Simulation summary

Within PBEsol on HSE06 geometries, interstitial O (charge -2; 1.1 Å into the amorphous HfO2 from the interface; nearest its centre are O at 0.0 Å, Si at 1.6 Å and Hf at 2.0 Å) in a stack of amorphous HfO2 on amorphous SiO2 (remark: atoms' shifts narrowly missed their lab check; one small model of the interface) is found to have an initial-state Si 2p binding-energy shift caused by the defect (one atom 3.7 Å from the defect's centre) of -0.67 eV, an initial-state Hf 4f binding-energy shift caused by the defect (one atom 3.7 Å from the defect's centre) of -0.60 eV, an initial-state O 1s binding-energy shift caused by the defect (one atom 3.8 Å from the defect's centre, the lower in value of 2 sorts there) of -0.57 eV and an initial-state O 1s binding-energy shift caused by the defect (one atom 3.8 Å from the defect's centre, the higher in value of 2 sorts there) of -0.47 eV.
HO₂⁻ oxidation of the silicon–hydrogen bond of SiH₂(OH)-H in aqueous medium (stepwise oxidation mechanism, 3 additional explicit waters, etchant concentration 1 mol/L) was studied in ωB97M-V/C-PCM//B3LYP-D4 (remark: this method missed its lab check), where its Gibbs energy barrier at 25 °C (largest rise from the reactants or any minimum reached first) equals 61.8 kJ/mol and its log10 of the Eyring rate per bond in s⁻¹ (25 °C, 1 mol/L of etchant) equals 2.0.
The etch step (*O)SiF3 + HF(g) + NH3(g) → *OH + NH3(g) + SiF4(g) (HF breaking the last Si-O back bond, with NH3 as the proton's relay; once the site has reacted with 2 HF) on α-cristobalite SiO₂(101) with a surface NH₂ density of 4.9 nm⁻² (periodic slab with a lateral area of 1.63 nm²) was studied in r2SCAN+rVV10 (remark: the surface is metastable, as it has a lower form), where its zero-point correction to the activation barrier (from an intermediate) equals -0.14 eV, its zero-point correction to the transition-state energy (relative to the separated reactants) equals 0.13 eV, its zero-point correction to the co-adsorption energy of both molecules before reaction equals 0.15 eV and its zero-point correction to the reaction energy (from the separated reactants to the separated products) equals 0.07 eV.
Within r2SCAN + SOC + Boltzmann transport, ScPtGa in Pnma, orthorhombic (remark: the same calculation in r2SCAN missed its lab check) is found to have a phonon-limited resistivity at 295 K (along a) of 23.8 μΩ cm, a phonon-limited resistivity at 295 K (along b) of 29.8 μΩ cm, a phonon-limited resistivity at 295 K (along c) of 50.8 μΩ cm and a phonon-limited resistivity at 295 K (averaged over directions) of 31.4 μΩ cm.
Al(N(CH3)2)(dmap) adsorbed on Al-terminated Ni2Al3(10-11) (dmap: 1-dimethylamino-2-propoxide) was studied in rev-vdW-DF2, where its longest Al-N bond length within the adsorbate equals 2.10 Å and its longest C-N bond length within the adsorbate equals 1.49 Å.
A Zn atom (with a share of the trapped electrons; neighbours O at 1.91, 1.96 and 2.37 Å; nearest metal Zn at 2.43 Å; 1.7 Å from the defect) at an O vacancy (charge 0; the missing O was bonded to 4 Zn; nearest metals Zn at 1.6 Å, Zn at 1.7 Å, Zn at 1.8 Å, Zn at 2.5 Å and In at 3.0 Å) in amorphous In-Zn oxide (In:Zn = 1:5) was studied in r2SCAN ΔSCF (remark: not checked against measurements; a learned potential made the glass; it may ionize in a larger cell), where its core-level Zn 2p binding-energy shift (relative to its element's mean in the defect-free film) equals 0.14 eV.
A Cl atom (bonded to Al, and to Hf of the surface) of intact adsorbed AlMe2Cl on HfO₂(001) (monoclinic, clean surface) (surface concentration Γ = 0.95 nm⁻²) was studied in r2SCAN on r2SCAN+rVV10 geometries (remark: the surface is metastable, as it has a lower form; a bond of the surface opens), where its Bader charge of Cl (ground state) equals -0.75 e, its Bader charge of Cl (with the core hole, counting its charge) equals 0.00 e and its adsorbate's gain of Bader electrons with the core hole (which overstates the charge transfer) equals 0.19.
Within DFT-PBEsol, the band of the Si-B stretch of BH2 bonded to Si and Sn (one mode per cell) at the reacting site after the step BH3(g) → BH2* + H* (at the two atoms of one dimer (bare Si and bare Sn)) on bare silicon (001) surface with a 2×1 reconstruction (lateral cell size 2.4 nm²) (remark: not checked against measurements; the product may have lower forms) is found to have an infrared intensity (per cell, field normal to the surface) of 0.5 km/mol.
Within r2SCAN+rVV10, the reaction Ga(CH3)3(g) + H* → Ga(CH3)2* + CH4(g) (exchange with a surface group; the molecule's C atom bonds to the surface group's H atom, and the rest of the molecule stays on the surface) at a surface N adatom on H-covered GaN(0001) surface with (2×2) periodicity and N adatoms (1.05 nm² slab cell) is found to have a zero-point correction to the activation barrier (from the adsorbed state) of -0.11 eV and a zero-point correction to the adsorption energy before reaction of 0.03 eV.
Within ωB97M-V//ωB97X-D3(BJ), dissociative electron capture by Fe(OAc)₃ in the gas phase giving Fe(OAc)₂ + OAc⁻ (remark: not checked against measurements) is found to have a thermochemical threshold energy at 0 K of -0.39 eV.
Within HSE06 on r2SCAN geometries, ZnSe (space group F-43m) doped with N to 1.4×10²¹ cm⁻³ (6.25% substitution of Se) (periodic dopants in charge state q = 0, undoped lattice parameters from r2SCAN, w/o SOC) (remark: this method missed its lab check) is found to have a theoretical change in the band gap on doping (between the host-like band edges) of -0.272 eV.
An O atom (bonded to 1 In and 3 Zn at 1.92 to 2.13 Å) in amorphous InGaZnO_x (In/Ga/Zn molar ratio 2/1/3) (defect-free quenched configuration #3) was studied in r2SCAN with semicore states (remark: such values missed their lab check; a learned potential made the glass), where its quadrupole coupling C_Q of ¹⁷O equals -1.65 MHz.
Within DFT-r2SCAN, InGaZnO4 (R3m) with Pb on 6.25% of the In sites (7.7×10²⁰ cm⁻³) (crystal with Ga and Zn in separate layers, periodic array of neutral dopants, at the undoped r2SCAN lattice, no spin-orbit coupling) (remark: not checked against measurements; its carriers are neither clearly free nor bound) is found to have a magnetic moment per dopant of 0.93 μB, a magnetic moment on Pb of 0.26 μB and a magnetic moment on Pb's neighbors of 0.54 μB.
a germanium dangling bond back-bonded to three O atoms with an F atom added, near the interface of GeO₂ on germanium(110) (at a depth of 2.0 Å in amorphous GeO₂ from interface 2) was studied in DFT-HSE06 (remark: one site in one model; shallow levels aren't counted; a lower structure may be missing), where its stable charge across the gap of Ge equals 0.00 e.
Within PW6B95-D3(BJ)//ωB97X-D3(BJ), the gas-phase abstraction Ta(CH3)3Cl2 + CH3 → Ta(CH2)(CH3)2Cl2 + CH4 (remark: the same calculation in ωB97M-V missed its lab check on transition metals' reaction enthalpies) is found to have a reaction enthalpy at 298 K of -38.0 kJ/mol.
Within DFT-r2SCAN, N on O's site next to N on O's site in theta-Al2O3 in C2/m (in its lowest form at each charge) (remark: not checked against measurements) is found to have a relaxation volume (charge +2, Fermi level at the valence band top) of 6.7 Å³, a relaxation volume (charge +2, Fermi level at the conduction band bottom) of 21.0 Å³, a slope of the formation energy with tensile biaxial strain in the (001) plane (charge +2, Fermi level at the valence band top) of -69 meV/% and a slope of the formation energy with tensile strain under uniaxial stress along [100] (charge +2, Fermi level at the valence band top) of 63 meV/%.